DFT results

We ran TASK on a vacant O site near the interface of the HfO2/SiO2 stack on the (001) face of Si (in amorphous HfO2, 4.6 Å away from interface 3, which is the second interface between SiO2 and HfO2, with 3 bonds to Hf) (remark: one site in one model; a metastable level in HSE06; the same calculation in HSE06 missed its lab check) and found that its defect level (+1/0) above E_V of silicon is 0.30 eV.
We ran HSE06 on Sb on Si's site near the interface of SiO2 on Si(001) (model 3) (1.2 Å into the amorphous SiO2 from interface 2, at a site bonded to 4 O) (remark: one site in one model; includes a wider rearrangement of the stack; not converged with the cell's size; this method missed its lab check) and found that its defect level (+1/0) above E_V of silicon is 0.48 eV, its trap depth below the Si conduction band, +1/0 transition is 0.64 eV, its (+1/0) charge transition level above the a-SiO2 VBM is 4.55 eV, its E_C − E_t (+1/0, a-SiO2) is 2.92 eV, its defect level (0/-1) above E_V of silicon is 0.82 eV and its trap depth below the Si conduction band, 0/-1 transition is 0.31 eV.